According to rVV10, ordered Al₀.₅Ga₀.₅Se (space group Cm) has a m_e* of 0.12 m0.

At the mBJ level, ZrSeTe (space group I2₁2₁2₁) shows a calculated direct band gap of 1.683 eV.

According to PET-OMat-S (machine-learned potential), Zr₂Ti₅C₃N₄ (space group R3m) has a formation energy from the elements of -1.37 eV per atom.

At the PET-OMat-S (machine-learned potential) level, Mg2Zr2Pt3 (space group R-3m) shows a volume per atom of 19.4 Å³/atom.